Computed values

Compound, Space group, Theory, Result
monoclinic Ag₂ThBr₈, "C2/m, monoclinic", r²SCAN+rVV10 shifted to the HSE06 gap, refractive index at 589 nm for light polarized along b 1.91; RI at 589 nm (vibration direction 23° from a) 1.98; principal index of refraction at λ = 589 nm with vibration direction 45° from c 2.41
orthorhombic Ba₄Ag₄Si₂Te₉, "Pbam, orthorhombic", r²SCAN+rVV10 shifted to the HSE06 gap, "refractive index at 589 nm for light polarized along a 3.49; refractive index at 589 nm for light polarized along b 3.53; n (E ∥ c, λ = 589 nm) 3.64"
Ag2InAlTe4, I-4, r²SCAN+rVV10 shifted to the HSE06 gap, "n(E ⊥ c) at 589 nm 3.37; n (E ∥ c, λ = 589 nm) 3.36"
triclinic CsHg₂PuBr₈, "P1̄, triclinic", r²SCAN+rVV10 shifted to the HSE06 gap, refractive index for 589 nm light polarised at an angle of 38° to the b-axis 1.85; RI at 589 nm (vibration direction 35° from a) 1.90; principal index of refraction at λ = 589 nm with vibration direction 43° from c 2.01
CaLaPS, R3m, r²SCAN+rVV10 shifted to the HSE06 gap, "n(E ⊥ c) at 589 nm 3.38; n (E ∥ c, λ = 589 nm) 3.49"
tetragonal ordered Hf₀.₅Zr₀.₅O₂, "I4₁md, tetragonal", r²SCAN shifted to the HSE06 gap, "n(E ⊥ c) at 589 nm 2.04; n (E ∥ c, λ = 589 nm) 2.15"
tetragonal K₂OsO₂(OH)₄, "I4/mmm, tetragonal", r²SCAN shifted to the HSE06 gap, "n(E ⊥ c) at 589 nm 2.13; n (E ∥ c, λ = 589 nm) 2.46"
tetragonal Cs₂SrCuCl₆, "I4/mmm, tetragonal", r²SCAN+rVV10 shifted to the HSE06 gap, "n(E ⊥ c) at 589 nm 1.78; n (E ∥ c, λ = 589 nm) 1.67"
Cs5AuBi2, R-3m, r²SCAN shifted to the HSE06 gap with spin–orbit coupling, "n(E ⊥ c) at 589 nm 3.06; n (E ∥ c, λ = 589 nm) 3.99"
tetragonal Ti₂Pt₂AlSb, "I4̄2d, tetragonal", r²SCAN shifted to the HSE06 gap, "n(E ⊥ c) at 589 nm 5.65; n (E ∥ c, λ = 589 nm) 5.52"
Mg2TcN3, P-1, r²SCAN shifted to the HSE06 gap, principal index of refraction at λ = 589 nm with vibration direction 39° from c 2.98; principal index of refraction at λ = 589 nm with vibration direction 55° from c 3.42; RI at 589 nm (vibration direction 17° from a) 4.03
trigonal Cs₃Sb₂Br₆Cl₃, "P3̄m1, trigonal", r²SCAN+rVV10 shifted to the HSE06 gap, "n(E ⊥ c) at 589 nm 2.30; n (E ∥ c, λ = 589 nm) 2.28"
rhombohedral AgSc(SeO₄)₂, "R3̄, rhombohedral", r²SCAN shifted to the HSE06 gap, "n(E ⊥ c) at 589 nm 1.85; n (E ∥ c, λ = 589 nm) 1.86"
monoclinic Mg(NO₃)₂·2H₂O, "P2₁/c, monoclinic", r²SCAN+rVV10 shifted to the HSE06 gap, refractive index at 589 nm for light polarized along b 1.49; principal index of refraction at λ = 589 nm with vibration direction 8° from c 1.62; n(589 nm) nearly ⊥ bc 1.71
triclinic Ca₂La₈Cr₅Ti₅O₃₀, "P1̄, triclinic", r²SCAN+U shifted to the HSE06 gap, principal index of refraction at λ = 589 nm with vibration direction 27° from c 1.74; RI at 589 nm (vibration direction 37° from a) 1.87; refractive index for 589 nm light polarised at an angle of 18° to the b-axis 1.96
tetragonal CaCu₂GeS₄, "I4̄2m, tetragonal", r²SCAN shifted to the HSE06 gap, "n(E ⊥ c) at 589 nm 2.69; n (E ∥ c, λ = 589 nm) 2.64"